r2SCAN meta-GGA gives a dilute Ga solute in MnCoGe4 (I4/m) a heat of solution of Ga of -0.43 eV, a heat of solution of Ga at saturation of -0.31 eV, a change of volume by one atom of Ga of -0.6 Å³ and an excess of the heat at saturation over that from the element of 0.12 eV.